Task: estimate the DFT (r2SCAN) result for IrNi3Sc4 (Pmmm).
Answer: interband imaginary permittivity ε″ at 0.5 eV 43, interband imaginary permittivity ε″ at 0.75 eV 39, interband imaginary permittivity ε″ at 1 eV 18, interband imaginary permittivity ε″ at 1.25 eV 14, interband imaginary permittivity ε″ at 1.5 eV 11 and interband imaginary permittivity ε″ at 2 eV 7.3